Calculated properties

| Formula | Symmetry | System | Functional | Result |
|---|---|---|---|---|
| MoPbF6 | #87 | - | r²SCAN | magnetization M 0.2 μB per atom |
| Y4ZnPdAu2Al8 | Cm | - | mBEEF | mean density of states in a window of roughly ±0.4 eV centred on EF 0.337 states/eV per atom |
| AlK3F6 | #148 | - | PBEsol+D3(BJ) | lowest ω_opt(Γ) (< 0 if imaginary) 50.86 cm⁻¹ |
| TaFe | Pm-3m | spins tetrahedral | r²SCAN | mean density of states in a window of roughly ±0.4 eV centred on EF 0.846 states/eV per atom; largest local magnetic moment (spin contribution) 1.554 Bohr magnetons |